Simulation summary

Formula; System; Method; Zero-point correction to the activation barrier [eV]; Zero-point correction to the reaction energy (to the separated products) [eV]
H-covered Si(001)-2×1, strained by −3.0% in its plane; reaction H* + H* → H2(g) (recombinative desorption) at neighbouring atoms of two dimers in one row (Si-H and Si-H), lateral cell area of 2.22 nm²; r2SCAN+rVV10; -0.10; -0.16